Simulation summary

tetragonal pentamolybdenum trisilicide (I4/mcm), structure type W₅Si₃, shear plane (110), shear direction [11̄1], other σij = 0 | r2SCAN meta-GGA | length of the most stretched Mo–Si bond at 17.5% shear strain: 2.779 Å | length of the most stretched Mo–Si bond at 21% shear strain: 2.872 Å | length of the most stretched Mo–Si bond at 24.5% shear strain: 3.026 Å | length of the most stretched Mo–Si bond at 26.2% shear strain: 3.148 Å